First-principles data

When orthorhombic CaZnIn2 in #63 is calculated with r2SCAN, the NN Zn–In separation is 2.82 Å and the NN Ca–Zn separation is 3.18 Å.

When tetragonal BaMg2AgZn in #107 is calculated with r2SCAN, the average volume of barium atoms by Bader partitioning is 29.4 Å³, the average volume of magnesium atoms by Bader partitioning is 11.6 Å³, the average volume of silver atoms by Bader partitioning is 40.9 Å³ and the average volume of zinc atoms by Bader partitioning is 38.0 Å³.